DFT results

IrCl(CO)₃/O₃ thermal ALD process for Ir on Ir(111), doses: 10 Pa for 2 s then 100 Pa for 10 s, with 5 s purges
functional: a mean-field microkinetic model on r²SCAN+rVV10//rev-vdW-DF2 (worse than guessing on published processes)
remark: this model missed its lab check; the model has no sink for the precursor's carbon, so any that stays limits growth; no sign that the precursor is stable; saturation is unsure, as dense layers rebuild the surface; near this end, may be a numerical spike; near this end, a gap in growth may be false, as a full layer can jam in the model; near this end, growth may be false, as it's under a layer whose volatility is assumed
top of the ALD temperature window over a 50 to 400 °C sweep: 225 °C

thermal ALD of Ru on Ru(10-15) using Ru(Me-amd)2(CO)₂ and CH₃OH, doses: 10 Pa for 2 s then 100 Pa for 10 s, with 5 s purges, Me-amd: N,N'-dimethylacetamidinate
functional: a mean-field microkinetic model on RPBE//rev-vdW-DF2 (worse than guessing on published processes)
remark: this model missed its lab check; every site acts as a step edge in the model; the precursor already loosens a ligand as it lands; the model has no sink for the precursor's carbon, so any that stays limits growth; no sign that the precursor is stable; near this end, growth that counts as self-limited may still rise with the dose
top of the ALD temperature window over a 50 to 400 °C sweep: 400 °C

thermal Rh ALD (Rh(acac)(cod) + NH₃) on Rh(111), doses: 10 Pa for 2 s then 100 Pa for 10 s, with 5 s purges, acac: acetylacetonate, cod: 1,5-cyclooctadiene
functional: a mean-field microkinetic model on optB88-vdW//rev-vdW-DF2 (worse than guessing on published processes)
remark: this model missed its lab check; the model has no sink for the precursor's carbon, so any that stays limits growth; no sign that the precursor is stable; near this end, the cycles swing, perhaps falsely, and their mean is taken
top of the ALD temperature window over a 50 to 400 °C sweep: 400 °C

Mo(C₆H₆)(CO)₃/O₂ thermal ALD process for Mo on Mo(110), doses: 10 Pa for 2 s then 100 Pa for 10 s, with 5 s purges
functional: a mean-field microkinetic model on RPBE//rev-vdW-DF2 (worse than guessing on published processes)
remark: this model missed its lab check; the model has no sink for the precursor's carbon, so any that stays limits growth; no sign that the precursor is stable; saturation is unsure, as dense layers rebuild the surface; near this end, growth that counts as self-limited may still rise with the dose
top of the ALD temperature window over a 50 to 400 °C sweep: 175 °C